## beta-Si₃N₄, C-for-Si substitution adjacent to a N monovacancy, N site, CN = 3 (Si), d_avg = 1.74 Å, M = 0 μB (q = -1), 1 μB (q = -2), metastable at q = -1
HISS results
remark: this method missed its lab check
(-1/-2) double acceptor level above the valence band: 4.28 eV
(-1/-2) double acceptor level below the conduction band: 2.34 eV